Compound & Symmetry & Case & Theory & Remark & Result \\
\hline
one Ar atom on free-standing monolayer 1H-MoS2 with a hole of one ring (three Mo and three S columns) & - & - & RPBE-D3(0) on r²SCAN+rVV10 geometries & r2SCAN+rVV10 missed its lab check on the few such cases measured; the empty sheet may be in a higher spin state & physisorption binding energy E_b (negative for a bound state) -0.206 eV \\
amorphous indium-gallium oxide (3:1 In:Ga) & - & O atom (neighbours Ga at 1.88 Å (which has 6 O), In at 2.20 Å (5 O), In at 2.25 Å (6 O), In at 2.26 Å (6 O); 2.52 Å from the defect) at interstitial H (charge -1; as H on metal; nearest metals In at 1.8 Å, In at 1.9 Å, In at 3.0 Å, In at 3.1 Å and In at 3.1 Å) & LAK on r²SCAN geometries & such values missed their lab check; a learned potential made the glass; usually not the lowest form at this charge & electric quadrupole coupling constant C_Q of the O-17 nucleus -2.89 MHz; η (EFG) 0.69 \\
Li-doped ZnSe (F-43m, 6.25% of Zn sites substituted, 1.4×10²¹ cm⁻³) & - & neutral dopants on a regular lattice, r2SCAN cell of the dopant-free crystal & DFT-r2SCAN & the same calculation in HSE06 missed its lab check & relative SOC shift of the hole optical mass in the pristine crystal under equivalent rigid-band hole doping 26 % \\
interstitial Sn in H-free amorphous SiOC at 9% C & - & defect charge +2, E_F at mid-gap, mean over cells (lowest-energy site in each) & HSE06 on r²SCAN geometries & not checked against measurements; the glass is a bond-switching model & insertion energy relative to an isolated Sn atom -1.00 eV \\
uncovered (111) face of copper & - & C atom (in C2H4; bonded to 2 H and C, and to Cu of the surface; one of 2 alike) of the adsorbed product of the step Et* → CH2=CH2* + H* (earlier: Et is adsorbed alone), adsorption density 1.14 nm⁻² & RPBE ΔSCF on r²SCAN+rVV10 geometries & not checked against measurements; the product may have lower forms & work-function-corrected C 1s BE shift (adsorbate-free surface Φ added) relative to C bonded to 3 H and C in gas-phase C₂H₆ -2.10 eV \\
zero-bias MIM junction of FE Hf₀.₅Zr₀.₅O₂(001) (Pca2_1) with Mo(110) on both sides & - & 8 cation planes thick, ordered alloy, bcc Mo strained to fit the film, abrupt single-domain model, polarization counted from cubic fluorite, with Nb in place of the metal of the electrode's first plane at its top interface, at the top electrode & LDA on r²SCAN+rVV10 geometries & the same calculation in r2SCAN+rVV10 missed its lab check; includes any change in the interface's bonding & n-type SBH difference between polarization states (away from minus toward the electrode) -0.15 eV \\
gaseous Pd(OH)(hfac) & - & name: (hexafluoroacetylacetonato)(hydroxo)palladium & ωB97M-V//ωB97X-D3(BJ) & not checked against measurements & IP_vert 9.51 eV; adiabatic ionisation potential (AIP) 9.31 eV; vertical electron affinity 2.20 eV; adiabatic electron affinity 2.90 eV; vertical detachment energy of the anion 3.56 eV \\
amorphous In-Ga-Zn oxide (In:Ga:Zn = 3:1:1) & - & O atom (neighbours In at 2.07 Å (which has 5 O), In at 2.10 Å (6 O), In at 2.10 Å (5 O)), defect-free, quenched sample 5, 1 eV broadening, energy scale calibrated to ZnO's measured peak & r²SCAN with half a core hole & such values missed their lab check; a learned potential made the glass & location of the 5th of 6 maxima in the O K-edge absorption cross-section 542.8 eV; location of the 6th of 6 maxima in the O K-edge absorption cross-section 545.5 eV \\
dissociation of HCN* into CH* and N* on the Si-terminated (112) surface of tetragonal WSi₂ precovered with 14.5 Si/nm² & - & 1.24 nm² surface supercell & rev-vdW-DF2 & not checked against measurements; an adsorbed state may be short-lived; the search may have missed a lower arrangement of the layer & reaction energy relative to isolated adsorbed species, without coadsorbate interactions -1.96 eV \\
C1 Nb1 & Fm-3m & sodium-on-niobium substitution (Na(Nb)) & RPBE on r²SCAN geometries & not checked against measurements; the ideal crystal is unstable in this method & solution energy of Na relative to bulk Na and bulk Nb 3.78 eV \\
F/Ru(10-10) with 2.2 F atoms nm⁻² adsorbed on the originally clean surface & - & removal of one surface atom as Ru(g), surface unit cell of 0.92 nm² & rev-vdW-DF2//r²SCAN+rVV10 & not checked against measurements; an upper bound; its electronic state is in doubt; not fully relaxed; r2SCAN+rVV10's magnetism here may be an artefact & minimum removal energy over the sites sampled, any ligands coming from the surface 8.20 eV \\
gas-phase dissociative electron attachment e⁻ + ScCp2(SiH3) → ScCp2 + SiH3⁻ & - & - & B2GP-PLYP-D3(BJ)//ωB97X-D3(BJ) & not checked against measurements & thermodynamic threshold (T = 0 K) 1.37 eV \\
alpha-Al₂O₃ & R-3c & germanium–carbon defect pair (Ge(Al)–C(Al)), charge -1, spin 1/2, about C3 symmetry, nucleus: Al with 6 O at 1.84 to 1.98 Å, 3.1 Å from the atom with the most spin, mean of 3 alike & r²SCAN on HSE06 geometries & this charge is never the stable one & ²⁷Al nuclear quadrupole coupling constant (NQCC) 3.82 MHz; ∫(ρ↑ − ρ↓) dV over the atom's Voronoi cell 0.002 electrons \\
clean Rh(111) single-crystal surface & - & ordered monolayer of the thiol C6H5F9S (R-SH → RS* + ½ H2, R = 1H,1H,2H,2H-perfluorohexyl), surface density 3.22 molecules per nm², 2 in each cell & BEEF-vdW on rev-vdW-DF2 geometries & not checked against measurements & reaction energy per molecule relative to the uncoated surface and gas-phase molecules (negative = favorable) -2.03 eV; substrate workfunction (WF) before SAM deposition 5.36 eV \\
amorphous InGaZnO_x (In/Ga/Zn molar ratio 1/4/1) & - & O atom (neighbours Ga at 1.88 Å (which has 3 O), Zn at 1.92 Å (4 O), In at 2.09 Å (5 O); 2.92 Å from the defect) at an O vacancy (charge 0; the missing O was bonded to 3 Ga and 1 Zn; nearest metals Ga at 1.4 Å, Ga at 1.8 Å, Ga at 2.4 Å, Zn at 2.5 Å and Ga at 3.7 Å), convolved with a 1 eV broadening function, energies calibrated on the observed peak of ZnO & LAK with a full core hole on r²SCAN geometries & such values missed their lab check; a learned potential made the glass & O K-edge absorption threshold (taken at a cross-section of 0.25 Mb) 531.74 eV; center of mass of the O K-edge XAS spectrum between 528 and 548 eV 538.70 eV; position of the 1st of 4 absorption peaks at the O K edge 533.6 eV; O K-edge absorption peak energy (2nd of 4 peaks) 536.5 eV; energy position of peak 3 of 4 in the O K-edge absorption spectrum 541.9 eV; location of the 4th of 4 maxima in the O K-edge absorption cross-section 546.8 eV \\
amorphous indium-gallium oxide (2:1 In:Ga) & - & O atom (bonded to 2 In and 2 Ga; 3.48 Å from the defect) at an O vacancy holding one H (charge -1; as H on metal; the missing O was bonded to 2 In and 2 Ga; nearest metals In at 1.6 Å, In at 2.0 Å, Ga at 2.2 Å, Ga at 3.0 Å and Ga at 3.3 Å) & LAK on r²SCAN geometries & such values missed their lab check; a learned potential made the glass; it may ionize in a larger cell; metals trap two of the electrons, and in HSE06 such forms are almost never as stable as charge +1; includes a lasting rearrangement of the glass & electric quadrupole coupling constant C_Q of the O-17 nucleus -2.71 MHz \\
amorphous Ga-Zn oxide (Ga:Zn = 5:1) & - & O atom (bonded to 3 Ga; 2.84 Å from the defect) at two interstitial H from a split H2 (charge 0; as one H on metal and a hydroxyl; the metals nearest to either H are Ga at 1.6 Å, Ga at 2.4 Å, Ga at 2.5 Å, Zn at 2.8 Å and Ga at 3.0 Å) & LAK on r²SCAN geometries & such values missed their lab check; a learned potential made the glass & electric quadrupole coupling constant C_Q of the O-17 nucleus 2.89 MHz \\
TiAlN2 & I41/amd & Cr on Ti's site, an ordered alloy & optB86b-vdW on r²SCAN geometries & not checked against measurements & solution energy of Cr relative to bulk Cr and bulk Ti 2.31 eV \\
As1 Ga1 & - & gallium on the arsenic site (Ga(As)), μ_tot(q = +1) = 3 μB, μ_tot(q = 0) = 2 μB & DFT-HSE06 & the spin is unsure; such values missed their lab check & spectral width of the emission at T = 0 K (e⁻ capture, initial q = +1) 0.17 eV \\
W(110)/w-Al₀.₆₇Sc₀.₃₃N(0001)/W(110) capacitor in short circuit & - & 8 cation planes thick, ordered alloy with zigzag chains of the rarer cation, bcc W strained to fit the film, abrupt single-domain model, with 1 N added for each outermost cation at its top interface, polarized away from the top interface & r²SCAN+rVV10 & not checked against measurements; an electrode reconstructed & polarization along the film normal for the mid-film geometry at zero electric field, with respect to the layered hexagonal structure 98.7 μC/cm2; electric flux density D at mid-thickness of the film 95.6 μC/cm2; ε_zz at the film center (relative to bulk at the same in-plane lattice) -0.8 % \\
Pt segregant at the Ti-terminated Cu(111)/TiN(111) coincidence interface & - & areal solute density 1/0.66 nm⁻², commensurate 4:3 surface cells, θ = 30°, ε(TiN) = -2.4%, -2.4% & DFT-PBEsol & the same calculation in r2SCAN missed its lab check; an idealized interface, with no sites tried inside the TiN; the conductor would break within itself first & Rice-Wang change in work of separation per solute atom, solute on the TiN fracture surface (negative if embrittling) 0.03 eV \\
cristobalite-like GeSe₂ & I-42d & iridium-on-germanium substitution (Ir(Ge)), at the chemical-potential limit giving the lowest formation energy, Δμ(Ir) = -1.35 eV, Δμ(Ge) = -0.9 eV (elemental references) & r²SCAN+rVV10 with HSE06 band edges & an unsure finite-size correction; not checked against measurements & formation energy at the VBM for charge state -4 10.04 eV; formation energy at the VBM for charge state -5 12.57 eV \\
bixbyite In₂O₃ & Ia-3 & silicon–molybdenum defect pair (Si(In)–Mo(In)), charge +2, spin 1, on the In site with 6 O at a mean 2.19 Å and the In site with 6 O at a mean 2.19 Å, about C1 symmetry, nucleus: In with 6 O at 2.15 to 2.37 Å, 3.3 Å from the atom with the most spin & DFT-HSE06 & the isotropic part lacks core polarization & ¹¹⁵In hyperfine A-tensor eigenvalue with the smallest absolute value 154 MHz; A(¹¹⁵In) principal value (second largest in magnitude) 154 MHz; principal ¹¹⁵In hyperfine coupling constant of largest magnitude 159 MHz \\
amorphous organosilicate dielectric (SiCOH) averaging 0.33 methyl groups per silicon atom (simulated as Si₃₀C₁₀O₅₅H₃₀) & - & reaction Si-CH3 + HBr → Si-Br + CH4 of one molecule with one Si-CH3 bond, scissile bond of 1.83 Å chosen to give a low-energy transition structure, attacked Si center bearing 3 O and 1 C, departing C bearing 3 H and 1 Si, angled 110°, 110° and 112° from that bond & r²SCAN+rVV10 & the glass is a bond-switching model & ZPVE contribution to the reactant-complex energy (w.r.t. the infinitely separated molecule and glass) 0.05 eV; ZPE(TS) − ZPE(free gas) − ZPE(empty glass) 0.07 eV; ZPE-corrected minus uncorrected reaction energy (relative to the free gas and the empty glass, by-product released to the gas phase) 0.08 eV \\
vertically stacked bilayer of HfSSe over SnS₂ (HfSSe ordered Se-Hf-S from below) at the midway point between AbC AcB and AbC BaC stacking & - & sites labeled bottom to top, uppercase for anions and lowercase for cations, strained to the same lattice parameter & optB86b-vdW & not checked against measurements; sensitive to the choice of valence shells & total energy relative to the AbC AcB stacking 10.95 meV per unit cell; interlayer distance between facing atomic planes 3.148 Å \\
the aqueous cleavage of the Si-O bond of SiF3-OSi(OH)3 (a cluster model of SiO2) by HF & - & 6 further explicit waters, etchant at 1 mol/L, associative path & B3LYP-D4/C-PCM & this method missed its lab check & Gibbs free energy rise ΔG (25 °C, between the two barrier-defining points of ωB97M-V) 18.1 kJ/mol \\
Ir_3 cluster on the hydroxylated (-111) surface of monoclinic HfO₂ with 2.3 nm⁻² terminal OH and 2.3 nm⁻² bridging OH & - & lowest-energy structure found, surface reactions included & r²SCAN+rVV10 & this method missed its lab check; it reacts with the surface, and a lower structure may well be missing & binding energy per atom relative to isolated adatoms (positive = bound) 0.67 eV \\
reaction Ir(MeCp)(cod)* + O* → Ir(cyclo[CCH2CH2CHCHCH2CH2CH])(MeCp)* + OH* on Ir(100) & - & cod: 1,5-cyclooctadiene & rev-vdW-DF2 & this method puts whole depositions too far uphill; an adsorbate's ring lies on the surface, and has nearly left its metal & reaction energy relative to isolated adsorbed species, without coadsorbate interactions -3.48 eV \\
gaseous Mo(PF3)4 & - & name: tetrakis(trifluorophosphine)molybdenum & G0W0@ωB97X-D3(BJ)//ωB97X-D3(BJ) & not checked against measurements & binding energy of occupied level 1, counted from the highest, with levels of like energy grouped 8.9 eV; binding energy of occupied level 2, counted from the highest, with levels of like energy grouped 12.3 eV; binding energy of occupied level 3, counted from the highest, with levels of like energy grouped 12.8 eV; binding energy of occupied level 4, counted from the highest, with levels of like energy grouped 13.1 eV; binding energy of occupied level 5, counted from the highest, with levels of like energy grouped 14.2 eV; binding energy of occupied level 6, counted from the highest, with levels of like energy grouped 15.6 eV \\
zinc-blende SiGe & F-43m & Ga on Si's site next to Ga on Si's site, an ordered alloy, charge -1, spin 1/2, about C2v symmetry, nucleus: Ge with 2 Si at 2.37 Å and 2 Ga at 2.44 Å, with the most spin & DD-PBE0 on HSE06 geometries & the cell is far too small for this state & ∫(ρ↑ − ρ↓) dV over the atom's Voronoi cell 0.086 electrons \\
the first transition state in the aqueous cleavage of the Si-Ge bond of Si(GeH3)(OH)F-GeH3 (a cluster model of SiGe) by OH⁻ & - & 3 further explicit waters, etchant at 1 mol/L, associative path; at this point: Si-O forms and 2 H transfers & B3LYP-D4/C-PCM & - & silicon–germanium separation along the bond to the leaving group 2.393 Å; imaginary frequency (absolute value) 609 cm-1; internuclear distance of the nascent Si–O bond 2.721 Å; angle of the bond being formed to the leaving-group bond 75 ° \\
4H-SiC(0001), with one H on each top Si atom & - & one impact of a neutral 25 eV Ar atom, incident along the normal, aimed at a point 0.1 Å from the highest Si atom, on a line that passes 0.10 Å from H 1.5 Å above the top and 0.10 Å from Si at the top, slab at 0 K, depths below the host's highest atom, negative above it & r²SCAN molecular dynamics & one trajectory, not a mean & projectile nearest-neighbour distance after 35.6 fs 1.96 Å; projectile nearest-neighbour distance after 49.9 fs 2.04 Å; projectile nearest-neighbour distance after 103.9 fs 2.73 Å; projectile nearest-neighbour distance after 133.9 fs 3.34 Å; projectile nearest-neighbour distance after 148.4 fs 3.53 Å; projectile nearest-neighbour distance after 177 fs 4.14 Å \\